1. greenockite (cadmium(II) sulfide), -1.5% uniaxial deformation along [1-100], cell otherwise fixed: r2SCAN meta-GGA energy relative to the unstrained structure 1.876 meV atom⁻¹, uniaxial stress (tension positive) -1.277 GPa
2. lanthanum oxide bromide in P4/nmm, under an applied pressure of 1 GPa: optB88-vdW minimum optical phonon frequency ω_min at the Γ point (imaginary modes negative) 98.92 cm^-1